formula  space group  system  experiment  functional  remark  result
orthorhombic NbAgCo2Ni2  No. 44  -  -  PBEsol  -  density 9.885 g/cm³; mean distance to the nearest neighbour 2.471 Å; lattice constant a 4.660 Å; lattice constant b 4.700 Å; lattice constant c 6.689 Å; mean distance from Co to its 6 nearest neighbours 2.345 Å
rhombohedral BaTiO3  R3m  +2.4% biaxial strain in the (0001) plane  -  PET-OMAD-S (machine-learned potential)  -  energy relative to the unstrained cell 13.01 meV/atom; mean in-plane stress, positive in tension 6.430 GPa
monoclinic Au2SbSn  No. 6  -  -  HSEsol  -  calculated band gap 0.0 eV
monoclinic AuAs  No. 11  -  -  PBEsol  -  volume 19 Å³/atom
orthorhombic V2Al  No. 63  -  -  PBEsol  -  lowest optical phonon at the zone centre (negative if imaginary) 159.6 cm⁻¹; electron-phonon coupling constant λ 0.424; electrons' mean free path at 300 K 2.697 nm
brookite (TiO2)  -  [100], [001] shear strain component = +6.75%  unstrained TiO2 (brookite, Pbca): band gap 3.0 eV  HSE06  -  calculated smallest direct gap 3.949 eV; energy relative to the unstrained cell 16.87 meV/atom; shear stress 7.505 GPa
SeTe2  P1  +0.5% biaxial strain in the (001) plane  -  LDA  without LO-TO splitting  highest zone-center phonon frequency 160 cm-1
hexagonal SrMgZn4  No. 191  -  -  r2SCAN  -  volume 21 Å³/atom
YTi5Al4  P4/mmm  -  -  r2SCAN+D3(BJ)-ATM  -  formation energy -0.3 eV/atom
monoclinic Rb2Ra2O3  No. 12  -  -  HSE06  -  mean distance from O to its 6 nearest neighbours 2.820 Å
rhombohedral ordered Cd0.6Hg0.4S0.2Se0.8  No. 160  -  -  SevenNet-l3i5 (machine-learned potential)  -  bulk modulus 46 GPa
Sr4As2N  I4/mmm  on the lattice of Sr4Au2N  -  r2SCAN+SOC  -  density of states within about 0.2 eV of the Fermi level 0.722 states/eV per atom
Ni2Ga2Sn  P-3m1  -4.5% biaxial strain in the (0001) plane  -  CHGNet 0.3.0 (machine-learned potential)  -  lowest optical phonon at the zone centre (negative if imaginary) 73.95 cm⁻¹
monoclinic Cu2CdSiSeTe3  No. 8  -  -  r2SCAN+rVV10+SOC  doubtful  mean electron effective mass 0.22 m_e
rhombohedral MgY2SiO6  No. 148  -  -  PBEsol  -  elastic constant C33 337.6 GPa; elastic constant C44 56.25 GPa; Poisson's ratio (Hill average) 0.313; longitudinal speed of sound in a polycrystal 7.117 km/s; transverse speed of sound in a polycrystal 3.712 km/s; elastic Debye temperature 569.9 K
trigonal B4NP3  No. 156  -  -  LDA  -  volume 10 Å³/atom
monoclinic ordered Hf0.5Zr0.5S1.5Se0.5  No. 6  +2% strain applied along the [001] axis  -  rVV10  without LO-TO splitting  highest zone-center phonon frequency 302 cm-1
rhombohedral NaLi2WO3F3  No. 146  -  -  HSE06  -  hole mass (harmonic mean over directions) 4.034 m_e; energy of mixing from Na3WO3F3 and Li3WO3F3 in the R3 structure -2.370 meV/atom
tetragonal LaNbO4  No. 88  -  LaNbO4 (C2/c): refractive index 2.2 (at 589 nm, greatest principal value)  PBEsol  -  lowest optical phonon at the zone centre (negative if imaginary) 78.84 cm⁻¹; mean electronic relative permittivity 4.768; long-wavelength refractive index (mean over directions) 2.184; birefringence (extraordinary less ordinary index) -0.050
tetragonal Ta8CuRuRh2  No. 139  -  -  PBEsol  -  formation energy -0.1 eV/atom
orthorhombic ordered YSc0.5In0.5N2  No. 25  -3.6% strain applied along the [001] axis  -  r2SCAN  -  lattice constant a 3.376 Å; lattice constant b 4.846 Å; lattice constant c 6.414 Å; density 6.229 g/cm³; mean distance to the nearest neighbour 2.301 Å; shortest distance from Y to its first shell of neighbours 2.322 Å
monoclinic Ga2SbTe2Se2  No. 8  -  -  PET-MAD-S 1.6 (machine-learned potential)  -  formation energy -0.3 eV/atom
monoclinic RbKAuBi  No. 11  -  -  r2SCAN  doubtful  hole mass (harmonic mean over directions) 1.669 m_e
MgZnO2  P4/nmm  at 4 GPa  -  rigid-ion Morse (force field)  -  volume 9 Å³/atom